Computed values

- a-InGaZnO4 (cooling rate 3 K/ps), O atom (bonded to 1 In, 2 Ga and 1 Zn; 3.93 Å from the defect) at interstitial H (charge +1; as a hydroxyl; nearest metals Ga at 2.3 Å, In at 2.5 Å, In at 2.8 Å, In at 3.1 Å and Zn at 3.2 Å): HSE06 on r²SCAN geometries (remark: such values missed their lab check; a learned potential made the glass) ¹⁷O quadrupole coupling constant (C_Q) 5.01 MHz